We ran r2SCAN ΔSCF on r2SCAN+rVV10 geometries on a surface Ru atom (bonded to 2 H and 9 Ru; level with the adsorbate-free surface's top heavy atom) beside reacted H2 (split into 2 × H (on Ru)) on adsorbate-free Ru (0001) facet (θ = 0.99 nm⁻²) (remark: other products may be lower) and found that its core-level Ru 3d5/2 binding energy (from the Fermi level, calibrated to one measured line) is 279.72 eV, its core-level Ru 3d5/2 binding-energy shift (relative to the substrate's own line) is -0.27 eV, its initial-state part of the Ru 3d5/2 shift (relative to the substrate's own line) is -0.20 eV and its final-state (screening) part of the Ru 3d5/2 shift (relative to the substrate's own line) is -0.07 eV.
We ran RPBE ΔSCF on r2SCAN+rVV10 geometries on a Ru atom (in C8H10O2Ru; bonded to 6 C, and to 2 W of the surface) of reacted tricarbonyl(2,3-dimethylbutadiene)ruthenium (split into C8H10O2Ru (on W) and CO (on W)) on adsorbate-free W (110) facet (θ = 0.88 nm⁻²) (remark: its lab check passed, but had no case like this; its calibration, in a metal, may not carry over; other products may be lower; less sure for a transition metal in a compound) and found that its core-level Ru 3d5/2 binding energy (from the Fermi level, calibrated to one measured line) is 280.36 eV.
When a surface Ru atom (bonded to H, 6 Al and 4 Ru; level with the adsorbate-free surface's top heavy atom; one of 2 alike) beside reacted HBr (split into Br (on Al and Ru) and H (on Ru)) on bare RuAl(110) (coverage 1.00 per nm²) is calculated with PBEsol ΔSCF on r2SCAN+rVV10 geometries (remark: its lab check passed, but had no case like this; its calibration, in a metal, may not carry over; other products may be lower), the core-level Ru 3d5/2 binding energy (from the Fermi level, calibrated to one measured line) is 278.63 eV.
When a Ru atom (in a molecule with no bond to the surface; bonded to 10 C) of intact adsorbed (benzene)(1,3-cyclohexadiene)ruthenium on am-SiO₂ with a surface OH concentration of 4.1 per nm² (θ = 0.69 nm⁻²) is calculated with HSE06 ΔSCF on r2SCAN+rVV10 geometries (remark: its lab check passed, but had no case like this; one small patch, and a learned potential made the glass; the surface is metastable, as it has a lower form; its calibration, in a metal, may not carry over; less sure for a transition metal in a compound), the core-level Ru 3d5/2 binding energy (from the vacuum level of the adsorbate-free surface, calibrated to one measured line) is 285.45 eV.